Simulation summary

bixbyite In2O3, point defect Cr(In), charge +1, spin 1, on the In site with 6 O at a mean 2.19 Å, about C2 symmetry, nucleus: In with 6 O at 2.12 to 2.32 Å, 3.82 Å from the atom with the most spin, mean of 2 alike by DD-PBE0 on HSE06 geometries -> e²Qq/h of ¹¹⁵In 210 MHz, Voronoi spin population of the atom 0.002 electrons